Simulation summary

GGA-PBEsol run on LiMg intermetallic (P-3m1), (4,4) superlattice (remark: doubtful) finished: average volume per atom = 21.4 Å³/atom
DFT-LDA run on Hg4Se2TeS (P3m1), 2 + 2 superlattice (remark: doubtful: it includes the strain energy of another functional's geometry) finished: enthalpy of formation = -0.17 eV per atom